Simulation summary

Formula, Symmetry, Method, Result
Lu8Hf3Se18, Cm, r²SCAN+D4, formation energy -1.9 eV/atom
epsilon-dititanium nitride, -, r²SCAN, shear modulus 123 GPa; Young's modulus 310 GPa
Ti2W3N6, P6322, r²SCAN, density 10.71 g/cm³; energy above competing phases 45 meV/atom; cohesive energy 6.70 eV/atom; states at Fermi level 0.10 per eV per atom
Sr4AgScTe2O12, P-1, HSE06, calculated band gap with spin-orbit coupling 3.10 eV